formula, space group, system, functional, density of states within about 0.4 eV of the Fermi energy [states/eV per atom]
trigonal In₂GeSTe₂, "P3m1, #156", "V(Te)⁰ (next to 6 In), 24-atom supercell", r2SCAN+SOC, 0.282